DFT results

wurtzite AlN doped with 16.7% B on the cation sites, zero stress, one Al40B8N48 SQS supercell, coherent switching path through the planar layered-hexagonal structure by PBEsol (remark: not checked against measurements) → polarisation switching barrier 283.1 meV per formula unit, end-point energy difference of the switching path (final minus initial) at fixed dopant arrangement 1.2 meV per formula unit
Pca2₁ ZrO2, (001)-oriented film under -1% epitaxial (biaxial) strain, coherent switching in which polar and spacer layers interchange by r²SCAN+rVV10 (remark: not checked against measurements) → polarisation switching barrier 45.2 meV per formula unit, P_sp (half the switching charge along c) 57.2 μC/cm²
wurtzite GaN doped with 41.7% Lu on the cation sites, stress-free, one Ga28Lu20N48 SQS, most favourable unconstrained ferroelectric reversal path identified in a cell of 48 f.u. by r²SCAN+rVV10 (remark: not checked against measurements) → polarisation switching barrier 68.1 meV per formula unit
polar orthorhombic (Pca21) Hf0.5Zr0.5O2 with Yb on 6.25% of the cation sites and compensating vacancies on 1.56% of the O sites, stress-free, one quasi-random Hf15Zr15Yb2O63 cell, uniform polarization reversal with the polar and spacer layers swapping roles by r²SCAN+rVV10 (remark: not checked against measurements) → polarisation switching barrier 49.2 meV per formula unit, end-point energy difference of the switching path (final minus initial) at fixed dopant arrangement 14.7 meV per formula unit, P_sp (half the switching charge along c) 49.2 μC/cm²
polar Pca2₁ ZrO2 containing Cr on 6.25% of cation sites together with compensating O-site vacancies on 1.56% of O sites, stress-free, one Zr30Cr2O63 SQS, most favourable unconstrained ferroelectric reversal path identified in a cell of 32 f.u. by PBEsol (remark: not checked against measurements; the saddle is unconfirmed) → polarisation switching barrier 26.6 meV per formula unit
Pca2₁ HfO2, film orientation (111), biaxial strain +2%, switching mode uniform, path via Pbcm with O through the cation planes by LDA (remark: not checked against measurements) → polarisation switching barrier 185.2 meV per formula unit, P_sp (half the switching charge along c) 70.2 μC/cm²
ZrO2 (Pca2₁) doped with Si at 6.25% of the cation sublattice, stress-free, one Zr30Si2O64 SQS, homogeneous ferroelectric reversal, oxygen shifting across the cation planes via the Pbcm phase by PBEsol (remark: not checked against measurements) → polarisation switching barrier 169.5 meV per formula unit, end-point energy difference of the switching path (final minus initial) at fixed dopant arrangement 0.1 meV per formula unit, P_sp (half the switching charge along c) 79.0 μC/cm²
wurtzite Al0.67Sc0.33N doped with 8.33% La on the cation sites, (0001)-oriented film at -3% epitaxial strain, biaxial, one Al28Sc16La4N48 special quasirandom structure, uniform switching through the hexagonal layered (h-BN-type) phase by PBEsol (remark: not checked against measurements) → polarisation switching barrier 432.7 meV per formula unit, end-point energy difference of the switching path (final minus initial) at fixed dopant arrangement 11.6 meV per formula unit, P_sp (half the switching charge along c) 120.9 μC/cm²
polar Pca2₁ Hf0.5Zr0.5O2 containing Y on 6.25% of cation sites together with compensating O-site vacancies on 1.56% of O sites, (001) film, equibiaxial strain -3%, one SQS realization (Hf15Zr15Y2O63), lowest unconstrained path found for polarization switching in 32 f.u. by PBEsol (remark: not checked against measurements; the path passes a structure below both polar states) → polarisation switching barrier 24.2 meV per formula unit
polar Pca2₁ HfO2 containing Sr on 3.12% of cation sites together with compensating O-site vacancies on 1.56% of O sites, (001) film, equibiaxial strain -2%, one SQS realization (Hf31SrO63), lowest unconstrained path found for polarization switching in 32 f.u. by PBEsol (remark: not checked against measurements; the path passes a structure below both polar states) → polarisation switching barrier 28.5 meV per formula unit
HfO2 in the polar orthorhombic Pca2_1 structure with Mo replacing 12.5% of the cations and 6.25% of the cation sites left empty for charge compensation, stress-free, single Hf26Mo4O64 special quasirandom structure, collective polarization reversal through the nonpolar tetragonal intermediate by r2SCAN (remark: not checked against measurements; the tetragonal structure is distorted) → polarisation switching barrier 79.2 meV per formula unit, end-point energy difference of the switching path (final minus initial) at fixed dopant arrangement 43.2 meV per formula unit, P_sp (half the switching charge along c) 37.2 μC/cm²
polar orthorhombic (Pca21) ZrO2 with Lu on 12.5% of the cation sites and Nb on 12.5% of the cation sites, stress-free, one quasi-random Zr24Lu4Nb4O64 cell, lowest unconstrained path found for polarization reversal in 32 formula units by HSE06 on r²SCAN+rVV10 geometries (remark: not checked against measurements) → polarisation switching barrier 17.2 meV per formula unit
wurtzite GaN with La on 8.33% of the cation sites, stress-free, one quasi-random Ga44La4N48 cell, uniform polarization reversal through the layered hexagonal structure by HSE06 on r²SCAN+rVV10 geometries (remark: not checked against measurements) → polarisation switching barrier 434.7 meV per formula unit
wurtzite AlN with 25% In on the cation sublattice, the In atoms occupying only every other basal plane, Al36In12N48 cell relaxed to zero stress, P reversal in 48 f.u., lowest-energy path obtained with no constraints imposed by LDA (remark: not checked against measurements) → polarisation switching barrier 104.7 meV per formula unit
Sc,Nb-codoped polar orthorhombic HfO2 (Pca2₁) with 3.12% Sc and 3.12% Nb on the cation sites, stress-free, single Hf30ScNbO64 special quasirandom structure, collective polarization reversal through the nonpolar tetragonal intermediate by PBEsol (remark: not checked against measurements) → polarisation switching barrier 75.2 meV per formula unit, end-point energy difference of the switching path (final minus initial) at fixed dopant arrangement -0.2 meV per formula unit, P_sp (half the switching charge along c) 54.6 μC/cm²
wurtzite AlN with In on 8.33% of the cation sites, (0001) film at -2% biaxial strain, one quasi-random Al44In4N48 cell, lowest unconstrained path found for polarization reversal in 48 formula units by HSE06 on r²SCAN+rVV10 geometries (remark: not checked against measurements) → polarisation switching barrier 96.0 meV per formula unit
Hf0.5Zr0.5O2 (Pca2₁) doped with Si at 6.25% of the cation sublattice, ε = 0% (biaxial), (111) film, Hf15Zr15Si2O64 SQS supercell, uniform P reversal, oxygen moving across the cation planes via a Pbcm structure by LDA (remark: not checked against measurements) → polarisation switching barrier 176.3 meV per formula unit, end-point energy difference of the switching path (final minus initial) at fixed dopant arrangement -3.4 meV per formula unit, P_sp (half the switching charge along c) 79.3 μC/cm²
wurtzite GaN with B on 8.33% of the cation sites, (0001) film at +3% biaxial strain, one quasi-random Ga44B4N48 cell, uniform polarization reversal through the layered hexagonal structure by PBEsol (remark: not checked against measurements) → polarisation switching barrier 372.7 meV per formula unit, end-point energy difference of the switching path (final minus initial) at fixed dopant arrangement 0.0 meV per formula unit
wurtzite AlN alloyed with Zn and Ta at 25% and 12.5% of the cation sites, respectively, zero stress, one Al30Zn12Ta6N48 SQS supercell, coherent switching path through the planar layered-hexagonal structure by LDA (remark: not checked against measurements) → polarisation switching barrier 131.5 meV per formula unit, end-point energy difference of the switching path (final minus initial) at fixed dopant arrangement -5.7 meV per formula unit, P_sp (half the switching charge along c) 128.3 μC/cm²
wurtzite GaN alloyed with Mg and Ti at 16.7% and 16.7% of the cation sites, respectively, zero stress, one Ga32Mg8Ti8N48 SQS supercell, coherent switching path through the planar layered-hexagonal structure by LDA (remark: not checked against measurements) → polarisation switching barrier 233.1 meV per formula unit, end-point energy difference of the switching path (final minus initial) at fixed dopant arrangement 0.6 meV per formula unit, P_sp (half the switching charge along c) 129.4 μC/cm²
wurtzite AlN alloyed with B and Y at 12.5% and 12.5% of the cation sites, respectively, zero stress, one Al36B6Y6N48 SQS supercell, coherent switching path through the planar layered-hexagonal structure by HSE06 on r²SCAN+rVV10 geometries (remark: not checked against measurements) → polarisation switching barrier 275.5 meV per formula unit
polar orthorhombic (Pca21) ZrO2 with Al on 6.25% of the cation sites and compensating vacancies on 1.56% of the O sites, (001) film at -1% biaxial strain, one quasi-random Zr30Al2O63 cell, lowest unconstrained path found for polarization reversal in 32 formula units by LDA (remark: not checked against measurements) → polarisation switching barrier 41.1 meV per formula unit
Pca21-phase Hf0.5Zr0.5O2 doped with 6.25% Y and 3.12% Ti (cation-site basis) and containing 1.56% compensating O vacancies (O-site basis), stress-free, one Zr15Hf14Y2TiO63 SQS, most favourable unconstrained ferroelectric reversal path identified in a cell of 32 f.u. by HSE06 on r²SCAN+rVV10 geometries (remark: not checked against measurements) → polarisation switching barrier 24.9 meV per formula unit
polar Pca2₁ Hf0.5Zr0.5O2 containing Mg on 3.12% of cation sites together with compensating O-site vacancies on 1.56% of O sites, ε = 0% (biaxial), (111) film, Zr16Hf15MgO63 SQS supercell, uniform P reversal, oxygen moving across the cation planes via a Pbcm structure by r2SCAN (remark: not checked against measurements) → polarisation switching barrier 156.7 meV per formula unit, end-point energy difference of the switching path (final minus initial) at fixed dopant arrangement 0.7 meV per formula unit, P_sp (half the switching charge along c) 67.6 μC/cm²
wurtzite GaN alloyed with Zn and Ti at 16.7% and 16.7% of the cation sites, respectively, zero stress, one Ga32Zn8Ti8N48 SQS supercell, coherent switching path through the planar layered-hexagonal structure by r²SCAN+rVV10 (remark: not checked against measurements) → polarisation switching barrier 305.4 meV per formula unit, end-point energy difference of the switching path (final minus initial) at fixed dopant arrangement -0.3 meV per formula unit, P_sp (half the switching charge along c) 130.1 μC/cm²
wurtzite AlN alloyed with Zn and Ti at 16.7% and 16.7% of the cation sites, respectively, stress-free, one Al32Zn8Ti8N48 SQS, most favourable unconstrained ferroelectric reversal path identified in a cell of 48 f.u. by PBEsol (remark: not checked against measurements) → polarisation switching barrier 81.8 meV per formula unit
La,Nb-codoped polar orthorhombic ZrO2 (Pca2₁) with 6.25% La and 6.25% Nb on the cation sites, mechanically free, single SQS configuration Zr28La2Nb2O64, uniform polarization flip, spacer layers turn polar and polar layers turn into spacers by r²SCAN+rVV10 (remark: not checked against measurements) → polarisation switching barrier 26.4 meV per formula unit, end-point energy difference of the switching path (final minus initial) at fixed dopant arrangement -2.9 meV per formula unit, P_sp (half the switching charge along c) 51.7 μC/cm²
polar Pca2₁ ZrO2 containing Ca on 3.12% of cation sites together with compensating O-site vacancies on 1.56% of O sites, stress-free, one Zr31CaO63 SQS, most favourable unconstrained ferroelectric reversal path identified in a cell of 32 f.u. by PBEsol (remark: not checked against measurements) → polarisation switching barrier 25.6 meV per formula unit
polar orthorhombic (Pca21) ZrO2 with Ti on 6.25% of the cation sites, (001) film at +3% biaxial strain, one quasi-random Zr30Ti2O64 cell, uniform polarization reversal with the polar and spacer layers swapping roles by r²SCAN+rVV10 (remark: not checked against measurements; the path passes a structure below both polar states) → polarisation switching barrier 0.3 meV per formula unit
Hf0.5Zr0.5O2 (Pca2₁) doped with Ce at 6.25% of the cation sublattice, (001) film, equibiaxial strain +1%, one SQS realization (Hf15Zr15Ce2O64), lowest unconstrained path found for polarization switching in 32 f.u. by PBEsol (remark: not checked against measurements) → polarisation switching barrier 31.9 meV per formula unit
polar Pca2₁ ZrO2 containing Y on 6.25% of cation sites together with compensating O-site vacancies on 1.56% of O sites, (111) thin film, in-plane biaxial strain -2%, one Zr30Y2O63 quasirandom supercell, homogeneous ferroelectric switching along the polar/spacer layer-exchange path by PBEsol (remark: not checked against measurements) → polarisation switching barrier 31.1 meV per formula unit, end-point energy difference of the switching path (final minus initial) at fixed dopant arrangement 20.0 meV per formula unit, P_sp (half the switching charge along c) 52.5 μC/cm²
Pca21-phase Hf0.5Zr0.5O2 doped with 6.25% Al and 3.12% Ce (cation-site basis) and containing 1.56% compensating O vacancies (O-site basis), stress-free, one Zr15Hf14Al2CeO63 SQS, most favourable unconstrained ferroelectric reversal path identified in a cell of 32 f.u. by r²SCAN+rVV10 (remark: not checked against measurements) → polarisation switching barrier 26.6 meV per formula unit